Computed values

* RbRuOF5 (P1): BSE on r2SCAN linear dichroism at the O 1s absorption edge 10.27 Mb, Bethe-Salpeter exciton binding energy E<sub>b</sub> of the first O 1s absorption peak 3.3 eV
* MgAl<sub>3</sub>NOF<sub>12</sub> (P1): BSE on r2SCAN linear dichroism at the O 1s absorption edge 14.65 Mb, Bethe-Salpeter exciton binding energy E<sub>b</sub> of the first O 1s absorption peak 7.5 eV
* BaY<sub>3</sub>(O<sub>2</sub>)F<sub>9</sub> (P-6m2): BSE on r2SCAN linear dichroism at the O 1s absorption edge 18.09 Mb, Bethe-Salpeter exciton binding energy E<sub>b</sub> of the first O 1s absorption peak 5.8 eV
* SiOF<sub>6</sub> (Cm): BSE on r2SCAN linear dichroism at the O 1s absorption edge 24.27 Mb, Bethe-Salpeter exciton binding energy E<sub>b</sub> of the first O 1s absorption peak 9.1 eV
* Be<sub>2</sub>NOF<sub>5</sub> (P3): BSE on r2SCAN linear dichroism at the O 1s absorption edge 15.58 Mb, Bethe-Salpeter exciton binding energy E<sub>b</sub> of the first O 1s absorption peak 7.6 eV
* 2H-CuAlO2 (P63/mmc): BSE on r2SCAN linear dichroism at the O 1s absorption edge 2.50 Mb, Bethe-Salpeter exciton binding energy E<sub>b</sub> of the first O 1s absorption peak 0.8 eV
* NbNOF6 (R3): BSE on r2SCAN linear dichroism at the O 1s absorption edge 15.69 Mb, Bethe-Salpeter exciton binding energy E<sub>b</sub> of the first O 1s absorption peak 8.4 eV
* CsW2(NO2)F14 (P-1): BSE on r2SCAN linear dichroism at the O 1s absorption edge 11.41 Mb, Bethe-Salpeter exciton binding energy E<sub>b</sub> of the first O 1s absorption peak 8.0 eV